Computed values

RbAlBr$_{4}$ in P2$_{1}$/c | PBEsol | crystallographic density D$_{x}$: 3.904 g/cm^3 | mean NN distance: 2.602 Å | a: 7.984 Å | b: 6.897 Å | unit-cell edge length c: 6.722 Å | conventional unit cell angle β: 96.77 degrees